compound	space group	case	method	remark	result
Ca2Cu4Zn3Al	P-4m2	-	GGA-PBEsol	-	D(E) averaged from about 0.4 eV below to about 0.4 eV above E_F 0.434 states/eV per atom
ScIrCoB2	I-4m2	neutral Co vacancy, supercell of 25 atoms	r²SCAN	-	D(E) averaged from about 0.4 eV below to about 0.4 eV above E_F 0.414 states/eV per atom
nickel monosilicide	Pmmn	-	GGA-PBEsol	-	D(E) averaged from about 0.4 eV below to about 0.4 eV above E_F 0.278 states/eV per atom
Ba3Sn8Bi	P3m1	-	DFT-LDA	-	D(E) averaged from about 0.4 eV below to about 0.4 eV above E_F 0.482 states/eV per atom
ordered Hf0.5Zr2.5AlN	Amm2	-	HSE	-	D(E) averaged from about 0.4 eV below to about 0.4 eV above E_F 0.405 states/eV per atom; ΔE_mix vs. Cmcm Hf3AlN and Cmcm Zr3AlN -0.293 meV/atom
YbMgGe	Pnma	neutral Ge vacancy, supercell of 24 atoms	r²SCAN	doubtful	D(E) averaged from about 0.4 eV below to about 0.4 eV above E_F 4.168 states/eV per atom
Mg3Gd	Fm-3m	neutral Gd vacancy, supercell of 32 atoms	r²SCAN	not the ground state	D(E) averaged from about 0.4 eV below to about 0.4 eV above E_F 0.470 states/eV per atom; spin polarization around the Fermi energy -2.43 %; total spin moment m_s of the cell 52.04 μB; highest spin moment of any atom 7.311 μB
Sr5Si2As	Fmmm	-	HISS	-	D(E) averaged from about 0.4 eV below to about 0.4 eV above E_F 0.246 states/eV per atom
CaY2ZrAs4	P2/m	Se at the As position (next to 1 Ca, 3 Y and 2 Zr), 1/16 substitution	r²SCAN	-	D(E) averaged from about 0.4 eV below to about 0.4 eV above E_F 0.146 states/eV per atom
Y4CNO2	I4/mmm	neutral C vacancy, 32-atom cell	GGA-PBEsol	-	D(E) averaged from about 0.4 eV below to about 0.4 eV above E_F 0.234 states/eV per atom
W3Ge	Pm-3n	neutral W antisite on the Ge site, supercell of 32 atoms	rev-vdW-DF2	-	D(E) averaged from about 0.4 eV below to about 0.4 eV above E_F 0.525 states/eV per atom
Ca3Pd2Au7	C2/m	Zr at the Ca position (20-fold site), 1/9 substitution	BEEF-vdW	-	D(E) averaged from about 0.4 eV below to about 0.4 eV above E_F 0.473 states/eV per atom
A15-type V3Ge	-	Re at the vanadium position, 1/24 substitution	r²SCAN+SOC	-	D(E) averaged from about 0.4 eV below to about 0.4 eV above E_F 1.092 states/eV per atom
MgTaNi2	P4/mmm	-	r²SCAN	-	D(E) averaged from about 0.4 eV below to about 0.4 eV above E_F 0.604 states/eV per atom
TaNb6MoC4	P3m1	neutral Mo vacancy, 48-atom cell	r²SCAN+SOC	-	D(E) averaged from about 0.4 eV below to about 0.4 eV above E_F 0.422 states/eV per atom
Ti3MnRh2	P4/mmm	neutral Ti antisite on the Mn site, supercell of 24 atoms	MVS	-	D(E) averaged from about 0.4 eV below to about 0.4 eV above E_F 0.806 states/eV per atom
HfNbN2	Pbcm	-	BEEF-vdW	-	D(E) averaged from about 0.4 eV below to about 0.4 eV above E_F 0.317 states/eV per atom
ZrAgPdSn	F-43m	-	HISS	-	D(E) averaged from about 0.4 eV below to about 0.4 eV above E_F 0.297 states/eV per atom
ZrTaIr2	P4/mmm	neutral Ir-on-Zr antisite, 32-atom cell	GGA-PBEsol	-	D(E) averaged from about 0.4 eV below to about 0.4 eV above E_F 0.736 states/eV per atom
HfPt3Se5Te3	P3m1	As at the Se position (site 4 of 5), 1/15 substitution	rVV10	-	D(E) averaged from about 0.4 eV below to about 0.4 eV above E_F 0.334 states/eV per atom
Ta2TiC2Si	I4mm	neutral Ta vacancy (5-fold site), supercell of 30 atoms	r²SCAN+SOC	-	D(E) averaged from about 0.4 eV below to about 0.4 eV above E_F 0.357 states/eV per atom
TaWNb2Si4P4	I4mm	-	HSE	-	D(E) averaged from about 0.4 eV below to about 0.4 eV above E_F 0.175 states/eV per atom
AuCu6Sn5	Pm	-	r²SCAN	-	D(E) averaged from about 0.4 eV below to about 0.4 eV above E_F 0.348 states/eV per atom
Hf3VS2Se6	Cm	-	r²SCAN+D3(BJ)	-	D(E) averaged from about 0.4 eV below to about 0.4 eV above E_F 0.270 states/eV per atom; spin polarization around the Fermi energy 62.54 %; highest spin moment of any atom 1.285 μB
Ba3Sc2NbO9	P-3m1	neutral Ba vacancy (site 1 of 2), 30-atom cell	OFR2	-	D(E) averaged from about 0.4 eV below to about 0.4 eV above E_F 0.706 states/eV per atom
TaWMo2N4	P-3m1	-	DFT-LDA	-	D(E) averaged from about 0.4 eV below to about 0.4 eV above E_F 0.373 states/eV per atom
HfTiSe3Te	P21/m	neutral Cu interstitial, 24-atom cell	r²SCAN+D3(BJ)	-	D(E) averaged from about 0.4 eV below to about 0.4 eV above E_F 0.414 states/eV per atom
HfZrTiN3	P2/m	neutral Hf-on-Zr antisite, 24-atom cell	DFT-LDA	-	D(E) averaged from about 0.4 eV below to about 0.4 eV above E_F 0.345 states/eV per atom
Nb4MoS10	R3m	-	rev-vdW-DF2	-	D(E) averaged from about 0.4 eV below to about 0.4 eV above E_F 0.583 states/eV per atom
La7In	Fm-3m	neutral La vacancy (next to 2 In and 10 La), supercell of 32 atoms	r²SCAN	-	D(E) averaged from about 0.4 eV below to about 0.4 eV above E_F 1.388 states/eV per atom
FeIrO4	I41md	neutral O vacancy (next to 1 Fe and 2 Ir), 24-atom cell	mBEEF	-	D(E) averaged from about 0.4 eV below to about 0.4 eV above E_F 0.395 states/eV per atom; total spin moment m_s of the cell 0.007 μB; highest spin moment of any atom 1.683 μB
Au4CuInSn6	P1	neutral Sn vacancy (next to 3 Au and 1 Cu), 24-atom cell	OFR2	-	D(E) averaged from about 0.4 eV below to about 0.4 eV above E_F 0.416 states/eV per atom